First-principles data

optB88-vdW gives a neutral O vacancy (VO) (next to 2 B) in stillwellite-type SrBPO5 (24 atoms per supercell, pure elements as reference) (remark: doubtful: it includes the strain energy of another functional's geometry) a defect formation energy of 6.38 eV. LDA gives Sn2SiGeTe6 in P31m a density of states within about 0.4 eV of the Fermi level of 0.354 states/eV per atom.